DFT results

Pd5Hg (#12) by LDA -> V/N 14.9 Å^3/atom
ZnHf4S8 (#216) by r2SCAN -> V/N 21.4 Å^3/atom